Computed values

With PBEsol, we obtain for Cr2AlC MAX phase (P63/mmc) (at 3 GPa) a V/N of 10.6 A^3/atom.